Computed values

* 4H-carborundum, defect pair of a P-on-Si substitution and a Mg-on-Si substitution (P_Si–Mg_Si), 4H polytype, charge -1, on the Si site with 4 C at 1.88 to 1.89 Å, atom: P with 4 C at 1.73 to 1.84 Å, part of the defect: HSE06 ΔSCF on r2SCAN geometries (remark: such values missed their lab check, which had only other elements) P 2p core-level binding energy shift relative to substitutional P on the Si site in charge state +1 -0.97 eV
* zircon (ZrSiO4), defect pair of a P-on-Si substitution and a N-on-O substitution (P_Si–N_O), charge -2, atom: P with 1 N at 1.57 Å, 2 O at 1.63 Å and 1 Si at 2.30 Å, part of the defect: HSE06 ΔSCF on r2SCAN geometries (remark: such values missed their lab check, which had only other elements) P 2p core-level binding energy shift relative to substitutional P on the Si site in charge state +1 -4.03 eV
* zinc blende indium(III) phosphide, defect pair of an In vacancy and a P antisite on the In site (V_In–P_In), charge -1, atom: P with 3 In at 2.52 to 2.53 Å, 2.2 Å from the defect: PBEsol ΔSCF on r2SCAN geometries (remark: such values missed their lab check, which had only other elements; one k-point can split like atoms by about 0.3 eV) change in phosphorus 2p binding energy from its perfect-crystal value -0.81 eV